Calculated properties

Compound & Symmetry & Method & Result \\
\hline
InCu4P10 & R3m & r2SCAN & nearest neighbours (P–P) 2.18 Å; nearest neighbours (Cu–P) 2.23 Å; nearest neighbours (In–P) 2.73 Å \\
PtCuF6 & Cc & r²SCAN+U & nearest neighbours (Cu–F) 1.90 Å; nearest neighbours (Pt–F) 1.92 Å \\
SeAtCl & P1 & r²SCAN+rVV10 & nearest neighbours (Se–Cl) 2.20 Å; nearest neighbours (Se–Se) 2.39 Å; nearest neighbours (Se–At) 2.70 Å; nearest neighbours (At–Cl) 2.83 Å \\
C8H14CuO12 & P21 & r²SCAN+rVV10 & nearest neighbours (H–O) 0.97 Å; nearest neighbours (H–C) 1.09 Å; nearest neighbours (C–O) 1.22 Å; nearest neighbours (Cu–O) 1.91 Å \\
Ir6RuNi & P4/mmm & r2SCAN & nearest neighbours (Ir–Ir) 2.69 Å; nearest neighbours (Ni–Ir) 2.69 Å; nearest neighbours (Ru–Ir) 2.69 Å \\
Ti4MnSe8 & C2/m & r2SCAN & nearest neighbours (Ti–Se) 2.53 Å; nearest neighbours (Mn–Se) 2.64 Å \\
AlCa2Ge2 & C2/m & r2SCAN & nearest neighbours (Al–Ge) 2.56 Å; nearest neighbours (Ge–Ge) 2.65 Å; nearest neighbours (Ca–Ge) 2.92 Å \\
ScNa3K3Br8 & R-3m & r²SCAN+rVV10 & nearest neighbours (Sc–Br) 2.80 Å; nearest neighbours (Na–Br) 2.96 Å; nearest neighbours (K–Br) 3.21 Å \\
AuTh2Si3 & P-6m2 & r2SCAN & nearest neighbours (Au–Si) 2.44 Å; nearest neighbours (Si–Si) 2.44 Å; nearest neighbours (Th–Si) 3.13 Å \\
PuU2Rb3S6 & C2/m & r²SCAN+rVV10 & nearest neighbours (U–S) 2.82 Å; nearest neighbours (Pu–S) 2.83 Å; nearest neighbours (Rb–S) 3.31 Å \\
Pd8FeV2 & C2/m & r2SCAN & nearest neighbours (V–Pd) 2.65 Å; nearest neighbours (Fe–Pd) 2.67 Å \\
Bi2Sc3Te & C2/m & r²SCAN+rVV10 & nearest neighbours (Sc–Bi) 2.96 Å; nearest neighbours (Sc–Te) 2.98 Å \\
AlCeLi2H8 & P-1 & r2SCAN & nearest neighbours (Al–H) 1.69 Å; nearest neighbours (Li–H) 1.80 Å; nearest neighbours (Ce–H) 2.36 Å \\
InZr6Sc & P-6m2 & r2SCAN & nearest neighbours (Zr–Zr) 3.13 Å; nearest neighbours (Zr–In) 3.16 Å; nearest neighbours (Sc–Zr) 3.17 Å \\
Ni2BaN4 & Cmmm & r2SCAN & nearest neighbours (N–N) 1.19 Å; nearest neighbours (Ni–N) 1.72 Å; nearest neighbours (Ba–N) 2.95 Å \\
MgNaRbTe2 & I-4m2 & r²SCAN+rVV10 & nearest neighbours (Mg–Te) 2.91 Å; nearest neighbours (Na–Te) 2.91 Å; nearest neighbours (Rb–Te) 3.96 Å \\